Compound  Space group  System  Theory  Remark  Result
wurtzite AlN  P63mc  Ca on Al's site next to Mg on Al's site, charge +1, spin 3/2, about Cs symmetry  PBEsol on HSE06 geometries  a state with opposed spins is lower; the ground state is unsure  net spin on all the Al atoms 0.04 electrons; net spin on all the Ca atoms 0.11 electrons; net spin on all the Mg atoms 0.01 electrons; net spin on all the N atoms 2.84 electrons
theta-alumina  -  complex formed by an O vacancy and F at the O position (V(O)–F(O)), charge 0, spin 1/2, on the O site with 3 Al at a mean 1.83 Å and the O site with 3 Al at a mean 1.79 Å, about C1 symmetry  r2SCAN on HSE06 geometries  -  net spin on all the Al atoms 0.69 electrons; net spin on all the F atoms 0.04 electrons; net spin on all the O atoms 0.27 electrons